DFT results

[DFT (PBEsol)] orthorhombic AgYSe₂ (P2₁2₁2₁), (001) slab, film 6.8 angstroms in thickness: electron affinity = 4.07 eV
[HISS] tetragonal Ga₂SiS (I4̄2d), (110) slab, film 5.9 angstroms in thickness: electron affinity = 4.63 eV
[DFT (PBEsol)] cubic YK₂O₆I (Fm3̄m), (110) slab, film 5.8 angstroms in thickness: electron affinity = 3.57 eV
[HSE06 hybrid DFT] orthorhombic MgBaSi (Pnma), (010) slab, film 7.1 angstroms in thickness: electron affinity = 2.93 eV
[DFT-LDA] tetragonal Cd₂SeTe (P4/nmm), (100) slab, film 4.2 angstroms in thickness: electron affinity = 4.33 eV
[r2SCAN+D3(BJ)] Li3CuCl4 (R3m), (11-20) surface, 3.8 Å film: electron affinity = 2.18 eV
[r2SCAN meta-GGA] CaSr₂I₆, point defect Te_I (next to 2 Ca and 1 Sr) in a sheet, 1 out of 18: electron affinity = 5.21 eV
[HSE12] tetragonal Sn₄GeTe₅ (I4), (100) slab, film 9.8 angstroms in thickness: electron affinity = 3.43 eV
[GAM] triclinic Ba₂Se₃ (P1̄), (001) slab, film 6.5 angstroms in thickness: electron affinity = 2.29 eV
[DFT-LDA] tetragonal GaIn₄As₅ (I4̄m2), (100) slab, film 4.2 angstroms in thickness: electron affinity = 3.98 eV
[r2SCAN+SOC] tetragonal CaSr₂BN₃ (P4/mmm), (110) slab, film 5.2 angstroms in thickness: electron affinity = 1.44 eV
[HSE06+D3] monoclinic Mo₂WSe₃Te₃ (Cm), two-dimensional (2D) nanosheet, 1-layer (remark: doubtful): electron affinity = 3.35 eV
[HSE12] orthorhombic K₂CsCl₃ (Immm), (010) slab, film 13.1 angstroms in thickness: electron affinity = 0.80 eV
[r2SCAN meta-GGA] monoclinic HgCd₄S₄Te (Cm), (010) slab, film 6.3 angstroms in thickness: electron affinity = 3.96 eV
[HSE06 hybrid DFT] orthorhombic AlCsCl₄ (Pnma), (100) slab, film 5.8 angstroms in thickness: electron affinity = 1.59 eV
[MS1] monoclinic AsP (P2₁/m), two-dimensional (2D) nanosheet, 1-layer: electron affinity = 3.84 eV
[r2SCAN meta-GGA] tetragonal MgBa₂S₂I₂ (I4/mmm), (100) slab, film 7.4 angstroms in thickness: electron affinity = 2.30 eV
[HSE12] WZnO₄, (001)-oriented slab, approximately 8 Å in thickness, {101}-oriented with respect to the parent tetragonal axes: electron affinity = 4.62 eV
[HISS+SOC] rhombohedral InAsF₆ (R3̄), (112̄0) slab, film 15.2 angstroms in thickness: electron affinity = 3.22 eV
[r2SCAN meta-GGA] monoclinic Al₂Ca₃Ge₄ (C2/m), (110) slab, film 3.8 angstroms in thickness: electron affinity = 3.09 eV
[HSE06 hybrid DFT] monoclinic Bi₂Si₂O₇ (C2/m), (110) slab, film 16.7 angstroms in thickness: electron affinity = 3.40 eV
[HSE06 hybrid DFT] Ga2PAs, (110) film, about 10 Å thick, with N for the outermost As (remark: doubtful: the cells may differ in a second way, such as a distortion that only some of them made, so their differences needn't come from the stated change): electron affinity = 4.10 eV
[r2SCAN meta-GGA] tetragonal MnCu₂SiS₄ (I4̄2m), (100) slab, film 7.9 angstroms in thickness: electron affinity = 5.51 eV
[DFT (PBEsol)] ZrLu₂O₅, (001)-oriented slab, film thickness ~11 Å, plane indexed on the ordered lattice, Y replacing the outermost Lu atoms: electron affinity = 1.22 eV